According to HSE06 + SOC, hole-type charge carriers in ordered Al2CSe0.5S0.5 (space group I-4, no. 82) has a highest power factor normalised by the relaxation time at 300 K with a Seebeck coefficient of magnitude no less than 100 microvolts per K of 23 ×10¹⁰ W/(m K² s).